{"formula": "InZnLa", "sg": "P63mc", "xc": "r2SCAN", "calculated bandgap energy [eV]": 0.00}
{"formula": "LiCrMoCl7", "sg": "Pc", "xc": "r2SCAN", "calculated bandgap energy [eV]": 1.53}
{"formula": "TiLuSi", "sg": "P4/nmm", "xc": "r2SCAN", "calculated bandgap energy [eV]": 0.00}
{"formula": "MoFeY2O7", "sg": "Imma", "xc": "r²SCAN+U", "calculated bandgap energy [eV]": 1.11}
{"formula": "Pt2LaSi2", "sg": "P4/nmm", "xc": "r2SCAN", "calculated bandgap energy [eV]": 0.00, "observed": "band gap = 0 eV (CaBe2Ge2 type, a metal, no gap)"}
{"formula": "Be2Ni3Zr", "sg": "P-62m", "xc": "r2SCAN", "calculated bandgap energy [eV]": 0.00}
{"formula": "W2BiAgO8", "sg": "I-4", "xc": "DD-r²SCANH with spin-orbit coupling", "calculated bandgap energy [eV]": 3.94}
{"formula": "Ag3AsS4", "sg": "Pmn21", "xc": "r²SCAN+rVV10", "calculated bandgap energy [eV]": 0.96}